When rhombohedral ordered Hf0.5Zr0.25Ti0.25N (R-3m) is calculated with PBEsol, the elastic stiffness constant C33 is 457.6 GPa, the elastic stiffness constant C44 is 209.6 GPa, the Poisson's ratio (Voigt–Reuss–Hill average) is 0.238, the longitudinal sound speed in the polycrystalline material is 7.003 km s⁻¹, the polycrystalline transverse sound velocity is 4.108 km s⁻¹ and the θ_D from elastic constants is 609.5 K.
When tetragonal AlWTa2 (P4/mmm) is calculated with HSE06, the elastic stiffness constant C33 is 364.1 GPa, the elastic stiffness constant C44 is 119.8 GPa, the Poisson's ratio (Voigt–Reuss–Hill average) is 0.295, the longitudinal sound speed in the polycrystalline material is 4.938 km s⁻¹, the polycrystalline transverse sound velocity is 2.661 km s⁻¹ and the θ_D from elastic constants is 345.6 K.